beta-In2Se3 (space group R-3m) | DFT-r2SCAN | density 5.84 g/cm³ | energy above competing phases 34 meV/atom | cohesive energy 3.13 eV/atom; vs expt.: In2Se3 (phase not stated): density = 5.67 g/cm³ (300 K), cohesive energy = 3.05 eV per atom (heats of formation)